First-principles data

We ran transition-state theory on rev-vdW-DF2//r2SCAN+rVV10 on the reaction RuCpEt(CO)2 → Ru(C5H5)Et(CO)* + CO* (RuCpEt(CO)2 = dicarbonyl(cyclopentadienyl)(ethyl)ruthenium) at a full inhibitor layer of acetylacetone (enol) (bound by Hacac → C5H7O2* + ½ H2; 3.4 per nm²) on bare TiN(100) (1.78 nm² cell, gas at 10 Pa) (remark: not checked against measurements; from a constrained structure, not a true saddle; with estimated vibrations) and found that its log10 of the reaction probability per collision (250 °C) is -43.6. When the reaction MoCl5 → MoCl4* + Cl* at a full inhibitor layer of pinacolborane (bound by HBpin → BC6H12O2* + ½ H2; 2.6 per nm²), less one molecule per cell, on clean molybdenum (110) surface (A = 1.54 nm², P = 10 Pa) is calculated with transition-state theory on rev-vdW-DF2//r2SCAN+rVV10 (remark: not checked against measurements; an upper limit; with estimated vibrations), the log10 of the reaction probability per collision (400 °C) is 0.0. We ran transition-state theory on rev-vdW-DF2//r2SCAN+rVV10 on the reaction RuO4 → RuO3* + O* at a full inhibitor layer of 1-octanethiol (bound by OctSH → C8H17S* + ½ H2; 5.7 per nm²) on clean ruthenium (0001) surface (A = 1.57 nm², P = 10 Pa) (remark: not checked against measurements; from a constrained structure, not a true saddle; the inhibitors move aside, over an unknown barrier; the rate leaves out the wait in a deeper state, so may be far too fast; the top may be a constrained point on the way into the layer; with estimated vibrations) and found that its log10 of the reaction probability per collision (250 °C) is -8.1.